{"compound": "CuFeRh2O5", "space_group": "P-6m2", "method": "LDA+U", "spin-spiral rotation angle per unit length (generalized Bloch theorem) [° per nm]": 771}